{"formula": "monoclinic hafnia", "case": "barium substituting for hafnium, overall spin moment 1 μB when the defect charge is +1, 0 μB when it is 0", "xc": "HISS", "remark": "the host also self-traps holes; such values missed their lab check", "vertical valence-band-to-defect transition energy, initial charge +1 [eV]": 2.69}